We ran HISS on an Ir_Ge center in monoclinic Ge2N2O [Cm] (1 in 12) and found that its computed largest E_g near the Fermi energy is 2.834 eV, its computed energy of the lowest unoccupied state relative to the highest occupied state is 2.834 eV, its M_tot per cell is 1 μ_B and its highest spin magnetic moment among all atomic sites is 0.468 μ_B.
When the (11-20) surface of Al5As2Sb3 [R3m] (6.3 Å film) is calculated with HSE, the mean distance to the closest neighbouring atom is 2.547 angstrom, the film thickness (nucleus to nucleus) is 4.931 angstrom and the shortest nearest-neighbor distance is 2.420 angstrom.
We ran LDA on MnNi3Ga [C2/c] and found that its N(E) within ~0.2 eV of E_F is 0.718 states/eV per atom, its spin polarization near the Fermi level is -6.21 % and its highest spin magnetic moment among all atomic sites is 3.217 μ_B.
When a (100)-oriented tetragonal Nb8Ni surface [I4/mmm] (19.1 Å film) is calculated with r2SCAN+rVV10, the N(E) within ~0.2 eV of E_F is 1.015 states/eV per atom.
We ran SOGGA on a Ti_Hf center in hexagonal ScHfPt4Al2 [P-6m2] (1 in 4) and found that its energy of substitution is 0.81 eV.
When Pd substituting for Al in fluorite-type PtAl2 [Fm-3m] (1 in 16) is calculated with HSE (remark: doubtful), the energy of substitution is 1.01 eV.
When cubic CsKPdH6 [F-43m] is calculated with LAK, the conduction-band effective mass is 0.75 m_0.
When a neutral Al_Mo center (8-fold site) in rhombohedral TaWMo4Al2 [R-3m] (32-atom cell) is calculated with r²SCAN, the mean outward relaxation of the nearest neighbours around the defect is 0.042 angstrom and the maximum displacement of a host atom from its unrelaxed position is 0.059 angstrom.